{"compound": "rhombohedral BaSrTeSe", "space_group": "R3m", "method": "r2SCAN+rVV10 and r2SCAN", "largest longitudinal e [C/m²]": 0.08, "largest longitudinal d [pC/N]": 1.1, "largest shear d [pC/N]": 2.0, "size of hydrostatic d [pC/N]": 0.8, "largest longitudinal g [mV m/N]": 10.9, "largest thickness coupling k2 [%]": 0.1}
{"compound": "CuAsO2", "space_group": "C2", "method": "r2SCAN meta-GGA", "largest longitudinal e [C/m²]": 0.69, "largest longitudinal d [pC/N]": 8.2, "largest shear d [pC/N]": 7.3, "size of hydrostatic d [pC/N]": 13.5, "largest longitudinal g [mV m/N]": 95.0, "largest thickness coupling k2 [%]": 7.8}
{"compound": "GaPOSe3", "space_group": "P1", "method": "r2SCAN meta-GGA", "largest longitudinal e [C/m²]": 0.20, "largest longitudinal d [pC/N]": 5.5, "largest shear d [pC/N]": 11.3, "size of hydrostatic d [pC/N]": 4.7, "largest longitudinal g [mV m/N]": 86.8, "largest thickness coupling k2 [%]": 1.0}
{"compound": "hexagonal GdInO₃", "method": "DFT (PBEsol)", "largest longitudinal e [C/m²]": 0.05, "largest longitudinal d [pC/N]": 0.5, "largest shear d [pC/N]": 0.7, "size of hydrostatic d [pC/N]": 0.2, "largest longitudinal g [mV m/N]": 4.4, "largest thickness coupling k2 [%]": 0.0}